- 4H-SiC [P63mc], C on Si's site next to a vacancy of Si, on the hexagonal site of Si and the quasi-cubic site of Si, net spin 2 μB at charge 0 and 3 μB at charge -1, in a metastable form at charge 0: HISS + one-dimensional multiphonon theory with HSE06 coupling (remark: may be a broken-symmetry spin state; the spin is unsure; other routes probably dominate; such values missed their lab check badly, and real capture can be far faster) hole capture cross section by direct multiphonon emission at room temperature for the defect in charge state -1 6.3e-23 cm²